First-principles data

| crystal | symmetry | method | remark | CBM effective mass [m_e] |
|---|---|---|---|---|
| monoclinic actinium copper fluoride AcCuF6 | C2/m | DFT (PBEsol) | doubtful | 2.17 |